DFT results

| Crystal | Symmetry | Theory | Volume per atom [Å3/atom] |
|---|---|---|---|
| SnGeO4 | P21/c | rigid-ion Morse (force field) | 10.6 |
| Ag₃W | Fm3̄m | EAM (force field) | 17.2 |